Computed values

The (In(Ga)–Zn(Ga)) defect complex in GaN (charge 0, spin 1/2, about Cs symmetry, nucleus: Ga with 4 N at 1.93 to 1.96 Å, 5.04 Å from the atom with the most spin, mean of 2 alike) was studied in r2SCAN on HSE06 geometries (remark: the isotropic part lacks core polarization; in a test radical the isotropic part was over 25% off the all-electron value), where its ⁶⁹Ga isotropic hyperfine coupling equals -17.6 MHz and its ⁶⁹Ga anisotropic hyperfine parameter b (A∥ = a + 2b) equals 2.25 MHz.